compound, system, functional, remark, change in cation energy upon geometry optimization from the neutral structure [eV]
gaseous FeCp(CO), name: carbonyl(cyclopentadienyl)iron, ωB97M-V//ωB97X-D3(BJ), a ground state's spin is unsure, -0.43